Calculated properties

At the HSE06 level, ZnHg$_{2}$S$_{3}$ (Cc, No. 9) shows a calculated smallest valence-to-conduction band gap at the same k-point of 1.166 eV and a harmonic average of the effective mass of holes over crystal directions of 0.286 m₀.
According to r2SCAN+rVV10, InGaS$_{2}$Se (Cmc2$_{1}$, No. 36) (uniaxial [010] strain of -2.25%) has a calculated smallest valence-to-conduction band gap at the same k-point of 1.954 eV.
At the r²SCAN level, Ba$_{2}$SnF$_{6}$ (Immm, No. 71) shows a calculated smallest valence-to-conduction band gap at the same k-point of 4.809 eV.
At the rev-vdW-DF2 level, TiAuAl (F$\bar{4}$3m, No. 216) shows a calculated smallest valence-to-conduction band gap at the same k-point of 0.816 eV.
At the MS0 level, LuSb2O4Cl (P4/mmm) (+2.4% biaxial strain parallel to (100), zero out-of-plane strain) shows a calculated smallest valence-to-conduction band gap at the same k-point of 1.723 eV.
According to HSE06, SrPbSO$_{6}$ (P312, No. 149) has a calculated smallest valence-to-conduction band gap at the same k-point of 3.292 eV.
According to HSE06, AuGaSe2 (P42/m) has a calculated smallest valence-to-conduction band gap at the same k-point of 3.665 eV.
At the PBEsol+U level, SnGe$_{3}$O$_{8}$ (P2/m, No. 10) shows a calculated smallest valence-to-conduction band gap at the same k-point of 1.354 eV.